Calculated properties

formula & space group & case & functional & remark & highest saddle-point energy relative to the substitutional solute [eV] \\
\hline
Ta & Im-3m & Cu migration by the interstitial mechanism & r²SCAN & this method missed its lab check & 2.79 \\
Ti (titanium) & P6$_{3}$/mmc & manganese diffusing interstitially & PBEsol on r²SCAN geometries & the same calculation in r2SCAN missed its lab check & 0.87 \\